compound	system	theory	remark	result
H2S-covered zinc-blende ZnS(110) (one H2S per top Zn), a third of them dissociated into SH and H	etch step *Zn + *SH + HF(g) + NH3(g) → *Zn-F + H2S(g) + NH3(g) (HF turning SH into H2S, with NH3 as the proton's relay), A = 1.22 nm² per surface cell	HSE06-D3(BJ)//r²SCAN+rVV10	not checked against measurements	E_coads of both molecules before reaction (negative if bound) -1.29 eV; energy of reaction between the separated reactants and the separated products 0.28 eV
GaN(10-10), with one NH2 on each top Ga and one H on each top N	etch step *Ga + *NH2 + HF(g) + H2O(g) → *Ga-F + H2O(g) + NH3(g) (HF turning NH2 into NH3, with H2O as the proton's relay), 0.99 nm² cell	RPBE//r²SCAN+rVV10	not checked against measurements	E_coads (both molecules before reaction, negative when bound) -0.76 eV; net energy change from isolated reactants to isolated products -0.94 eV; energy of the separated products relative to the separated reactants for the best site found -1.08 eV; energy of the adsorbed products relative to the separated reactants -0.23 eV
Ge(111), with one H on each top Ge atom	etch step (*Ge)GeCl3 + HF(g) + H2O(g) → *GeH + GeCl3F(g) + H2O(g) (HF breaking the last Ge-Ge back bond, with H2O as the proton's relay), 1.25 nm² cell	HSE06-D3(BJ)//r²SCAN+rVV10	not checked against measurements	E_coads (both molecules before reaction, negative when bound) -0.78 eV; net energy change from isolated reactants to isolated products 0.82 eV; energy of the adsorbed products relative to the separated reactants 0.24 eV; energy cost of releasing both volatile products from the surface into the gas phase 0.58 eV
bare α-quartz SiO2(0001) closed by siloxane bridges	etch step (*O)2SiF2 + HF(g) + NH3(g) → (*O)SiF3 + *OH + NH3(g) (HF breaking the Si-O back bond, with NH3 as the proton's relay; once the site has reacted with 2 HF), 1.44 nm² slab model	RPBE//r²SCAN+rVV10	not checked against measurements	E_coads (both molecules before reaction, negative when bound) -0.45 eV; net energy change from isolated reactants to isolated products -0.10 eV; energy of the separated products relative to the separated reactants for the best site found -0.39 eV; energy of the adsorbed products relative to the separated reactants -0.51 eV
amorphous Si2N2O with 1.7 NH2, 3.4 OH and 3.4 NH per nm²	etch step (*NH)2(*O)SiF + HF(g) + H2O(g) → (*NH)(*O)SiF2 + *NH2 + H2O(g) (HF breaking the Si-N back bond, with H2O as the proton's relay), at the Si that starts bonded to F at 1.59, O at 1.64, N at 1.69 and N at 1.71 Å, whose 1.71 Å bond breaks, 1.18 nm² cell	rev-vdW-DF2//r²SCAN+rVV10	not checked against measurements; a proton is already shared or passed in the adsorbed state; one patch of a glass that a learned potential made; one site of one small amorphous model; the surface is metastable, as it has a lower form	E_coads (both molecules before reaction, negative when bound) -1.58 eV
H/Si(111) at a coverage of one H on every top-layer Si atom	etch step (*Si)3Si(OH) + H2O(g) + NH3(g) → (*Si)2Si(OH)2 + *SiH + NH3(g) (H2O breaking the Si-Si back bond, with NH3 as the proton's relay), 1.15 nm² slab model	RPBE//r²SCAN+rVV10	not checked against measurements	E_coads (both molecules before reaction, negative when bound) -0.48 eV; net energy change from isolated reactants to isolated products 0.46 eV; energy of the adsorbed products relative to the separated reactants 0.46 eV; desorption energy of the gas-phase product 0.00 eV